Calculated properties

Calculations on Al2CoRu in Fm-3m with GGA-PBE (remark: doubtful) yield a N(E) within ~0.4 eV of EF of 0.501 states/eV per atom.
With GGA-PBEsol, we obtain for a (111) slab of vacancy-ordered double perovskite rubidium hexachloropalladate (thickness t = 17.1 Å) a calculated lowest direct band-gap energy E_dir of 1.300 eV.
With GGA-PBE, we obtain for a Mn_{Co} center in B20 cobalt monosilicide in P2_13 (on 1 of 16 sublattice sites) (remark: doubtful: the moment doesn't fit the electron count, so bands are partly filled on this k-mesh) a net spin magnetic moment per cell of 1.729 Bohr magnetons and a maximum spin magnetic moment on a single atom of 0.573 Bohr magnetons.
When LiCl (Fm-3m) is measured, the band gap is 9.5 eV (approximate, exciton absorption not clearly separated, optical absorption). With HSE06@PBE, we obtain for lithium chloride (LiCl) in P3m1 a calculated maximum bandgap in the neighbourhood of the Fermi energy of 7.181 eV and a calculated gap between the highest occupied and lowest unoccupied levels of 7.181 eV.
Calculations on a 2D sheet of MoWTe4 in Pmma (1-layer) with LDA yield an E_vac − E_VBM of 5.05 eV.
Calculations on a (110) slab of L10 PtNi in P4/mmm (thickness t = 5.8 Å) with GGA-PBE yield a surface energy per unit area of 2.04 J/m².
Calculations on an In_{As}[0] center (site 2 of 5) in AlGa2In2As5 in Cm (30-atom supercell, elemental reference states) with GGA-PBEsol (remark: doubtful) yield a defect formation energy of 2.14 eV.
With GGA-PBE, we obtain for WTa2Hf2C5 in Imm2 (remark: doubtful: it includes the strain energy of another functional's geometry) a ΔE_mix vs. Immm Ta4WC5 and Immm Hf4WC5 of -19.96 meV/atom.
Calculations on a 2D sheet of WMo3S8 with GGA-PBEsol yield a ⟨dNN⟩ of 2.392 angstrom, an out-of-plane distance between the outermost atoms of 3.122 angstrom, a lattice constant a of 6.284 angstrom, a mean nearest-neighbour (NN) distance of molybdenum for a coordination number of 6 of 2.393 angstrom and a mean nearest-neighbour (NN) distance of tungsten for a coordination number of 6 of 2.393 angstrom.
With MACE-MPA-0+D3(BJ) (machine-learned potential), we obtain for a 2D sheet of Bi2Sb2SeS2Te3 a largest normal-mode wavenumber at the simulation cell's Brillouin-zone center of 243.4 cm-1 and a mixing enthalpy ΔH_mix with respect to Bi2Sb2Se3Te3 and Bi2Sb2S3Te3 in the same 2D structure of -3.496 meV/atom.
Calculations on a (11-20) slab of GaInAsBi in P3m1 (thickness t = 4.3 Å) with GGA-PBEsol yield a surface energy per unit area of 0.37 J/m².
With HSE06@PBE, we obtain for a (110) slab of HZO (HfZrO4) in I4_1/a (thickness t = 5.4 Å) a calculated lowest direct band-gap energy E_dir of 4.768 eV.
Calculations on a (110)-oriented slab of lead selenide (PbSe) (thickness ~13 Å, Sn replacing the outermost Pb atoms) with LDA yield an E_vac − E_VBM of 5.19 eV.
With MACE-MPA-0 (machine-learned potential), we obtain for CuCdGeO4 in Pmc2_1 a Debye temperature ΘD from the average sound velocity of 357.9 K.
Calculations on Sc2TaNbO8 in Immm with LDA yield a cell volume per atom of 11.5 Å3/atom.
Calculations on the (110) surface of Fe2CoNiB2 in Fmm2 (3.5 Å film) with LDA yield a ⟨dNN⟩ of 1.950 angstrom, a height difference between the highest and lowest nuclei in the film of 2.444 angstrom and a shortest nearest-neighbor distance of 1.831 angstrom.
Calculations on a Se_{As} center in In2PAs in Pmn2_1 (on 1 of 8 sublattice sites) with PET-OMat-S (machine-learned potential) yield a substitutional energy of -0.51 eV.
With GGA-PBE, we obtain for the (010) surface of HfPtSi in Pnma (3.9 Å film) a workfunction of 4.50 eV.
With HSE06@PBE, we obtain for a (111) slab of cubic strontium fluoride (thickness t = 13.2 Å) a calculated bandgap energy of 8.44 eV.
With r²SCAN, we obtain for an Al_{Ge} center in Si2GeO6 in C2 (on 1 of 4 sublattice sites) a substitutional energy of -1.11 eV.
With LDA, we obtain for a (100) slab of V2Nb3TaC6 in C2/m (thickness t = 9.2 Å) a workfunction of 4.29 eV.
With PBE0, we obtain for a (100) slab of GaAlN2 in P-4m2 (thickness t = 11.0 Å) a calculated lowest direct band-gap energy E_dir of 4.202 eV.
With GGA-PBEsol, we obtain for MgZnSe2 in R3m a c13 of 35.94 GPa, a c33 of 97.31 GPa and a c44 of 15.92 GPa.
With GGA-PBE, we obtain for Ga3AlP4 in P-43m a ΔE_mix vs. F-43m GaP and F-43m AlP of 2.525 meV/atom.